Computed values

At the r2SCAN meta-GGA level, a (11-20)-oriented InGa<sub>3</sub>AsSb<sub>3</sub> surface (space group R3m) (4.3 Å film) shows an ionisation energy of 5.16 eV.

At the DFT (PBEsol) level, a (100)-oriented Ag<sub>2</sub>Al<sub>2</sub>SSe<sub>3</sub> surface (space group C2) (16.3 Å film) shows an ionisation energy of 6.23 eV.

According to r2SCAN+D3(BJ), a (010)-oriented Ga<sub>5</sub>PAs<sub>3</sub>Sb surface (space group Imm2) (4.0 Å film) has an ionisation energy of 5.00 eV.

At the r2SCAN meta-GGA level, a (110)-oriented chalcopyrite GaAlAs<sub>2</sub> surface (space group I-42d) (6.0 Å film) shows an ionisation energy of 5.46 eV.

According to r2SCAN meta-GGA, a (001)-oriented BaAu<sub>2</sub>SiSe<sub>4</sub> surface (space group I222) (8.2 Å film) has an ionisation energy of 5.53 eV.

At the r2SCAN+SOC level, the (110) surface of triclinic ThCs2H2S4 (space group P-1) (slab thickness = 13.1 Å) shows an ionisation energy of 4.92 eV.

At the DFT (PBEsol) level, the Hg<sub>Au</sub> defect in a sheet of tin gold fluoride SnAu<sub>2</sub>F<sub>8</sub> (1 in 6) shows an ionisation energy of 8.23 eV.

According to optB88-vdW, a 2D sheet of Pt<sub>3</sub>TiTeSe<sub>7</sub> (space group Cm) (2 layers) (remark: doubtful) has an ionisation energy of 5.37 eV.